MgInGaO4 (space group Imma, #74), indium-site germanium, 1 out of 4
functional: DFT (PBEsol)
substitutional energy: 0.74 eV